Compound  Symmetry  Method  Remark  Highest-frequency Γ mode without LO–TO splitting [cm^-1]
Y-Pd-Cd compound Y$_{3}$PdCd$_{2}$  #164  MACE-MPA-0 (machine-learned potential)  without LO-TO splitting  140